H-covered GaP(001)-2×2, neutral S atom on P's site, one H atom per surface dimer, 1.18 nm² supercell; RPBE//r2SCAN+rVV10 (remark: r2SCAN+rVV10 missed its lab check; includes a rearrangement of the surface); segregation energy from the ninth atomic layer to the top atomic layer (a covered site) (negative if favourable) -0.58 eV; segregation energy from the ninth atomic layer to the top atomic layer (a threefold site next to one anion) (negative if favourable) -0.88 eV; segregation energy from the ninth atomic layer to the third atomic layer (negative if favourable) -0.36 eV; segregation energy from the ninth atomic layer to the fifth atomic layer (negative if favourable) -0.18 eV
H-covered GaP(001)-2×2, neutral N atom on P's site, one H on each dimer, 1.18 nm² cell; r2SCAN+rVV10 (remark: this method missed its lab check); segregation energy from the ninth atomic layer to the top atomic layer (a covered site) (negative if favourable) -0.41 eV; segregation energy from the ninth atomic layer to the top atomic layer (a threefold site next to one anion) (negative if favourable) -0.20 eV; segregation energy from the ninth atomic layer to the third atomic layer (negative if favourable) -0.66 eV; segregation energy from the ninth atomic layer to the fifth atomic layer (negative if favourable) -0.02 eV; segregation energy from the ninth atomic layer to the seventh atomic layer (negative if favourable) -0.16 eV